First-principles data

r2SCAN gives the Sc-Rh-Ga compound ScRh<sub>5</sub>Ga<sub>4</sub> (space group P4/mmm) a nearest-neighbour Rh–Ga distance of 2.59 angstrom and a nearest-neighbour Sc–Rh distance of 2.73 angstrom.

r2SCAN predicts that the Fe-Co-Ir compound Fe<sub>6</sub>CoIr<sub>5</sub> (space group Immm) has a nearest-neighbour Fe–Co distance of 2.54 angstrom and a nearest-neighbour Fe–Ir distance of 2.56 angstrom.

r2SCAN predicts that sodium samarium titanium oxide (Na<sub>2</sub>Sm<sub>2</sub>Ti<sub>3</sub>O<sub>10</sub>) (space group I4/mmm) has a nearest-neighbour Ti–O distance of 1.75 angstrom, a nearest-neighbour Na–O distance of 2.27 angstrom and a nearest-neighbour Sm–O distance of 2.47 angstrom.

r2SCAN gives Ca2CdO3 (space group Immm) a nearest-neighbour Ca–O distance of 2.37 angstrom and a nearest-neighbour Cd–O distance of 2.38 angstrom.

r2SCAN+rVV10 predicts that thallium lead chloride (Tl<sub>2</sub>PbCl<sub>8</sub>) (space group C2/m) has a nearest-neighbour Tl–Cl distance of 2.38 angstrom and a nearest-neighbour Pb–Cl distance of 2.86 angstrom.

r2SCAN predicts that the Ti-V-Ir compound TiV<sub>5</sub>Ir<sub>2</sub> (space group P-4m2) has a V–V nearest-neighbor distance of 2.38 angstrom, a nearest-neighbour Ti–V distance of 2.40 angstrom and a nearest-neighbour V–Ir distance of 2.67 angstrom.

r2SCAN gives cobalt silicide (CoSi<sub>4</sub>) (space group P3<sub>1</sub>21) a nearest-neighbour Co–Si distance of 2.30 angstrom.

r2SCAN gives aluminum titanium nitride (Al<sub>3</sub>TiN<sub>4</sub>) (space group Pm-3m) a nearest-neighbour Al–N distance of 2.05 angstrom and a nearest-neighbour Ti–N distance of 2.05 angstrom.

r2SCAN gives barium strontium osmium oxide (Ba<sub>2</sub>SrOsO<sub>6</sub>) (space group I4/m) a nearest-neighbour Os–O distance of 1.90 angstrom, a nearest-neighbour Sr–O distance of 2.40 angstrom and a nearest-neighbour Ba–O distance of 2.78 angstrom.

r2SCAN+U+rVV10 gives rhombohedral CrCl<sub>3</sub> (space group R-3) a nearest-neighbour Cr–Cl distance of 2.35 angstrom.

r2SCAN+rVV10 gives rubidium sodium thallium phosphide (Rb<sub>2</sub>NaTlP<sub>2</sub>) (space group Ibam) a nearest-neighbour Tl–P distance of 2.71 angstrom, a nearest-neighbour Na–P distance of 2.93 angstrom and a nearest-neighbour Rb–P distance of 3.46 angstrom.

r2SCAN gives the Mg-Mo-Rh compound Mg<sub>2</sub>MoRh<sub>3</sub> (space group P4/mmm) a nearest-neighbour Mg–Rh distance of 2.64 angstrom and a nearest-neighbour Mo–Rh distance of 2.69 angstrom.

r2SCAN predicts that Ti9ZnGa2 (space group P4/mmm) has a nearest-neighbour Ti–Ga distance of 2.82 angstrom, a Ti–Ti nearest-neighbor distance of 2.83 angstrom and a nearest-neighbour Ti–Zn distance of 2.84 angstrom.

r2SCAN+rVV10 gives Mg2In5Bi4 (space group P2/m) a nearest-neighbour Mg–Bi distance of 3.10 angstrom, an In–In nearest-neighbor distance of 3.22 angstrom and a nearest-neighbour Mg–In distance of 3.24 angstrom.

r2SCAN predicts that Gd1 I1 Li2 O6 (space group R-3) has a nearest-neighbour I–O distance of 1.88 angstrom, a nearest-neighbour Li–O distance of 1.96 angstrom and a nearest-neighbour Gd–O distance of 2.31 angstrom.

r2SCAN predicts that the Sc-Ti-W compound ScTi<sub>2</sub>W (space group P4/mmm) has a nearest-neighbour Ti–W distance of 2.71 angstrom and a nearest-neighbour Sc–Ti distance of 3.09 angstrom.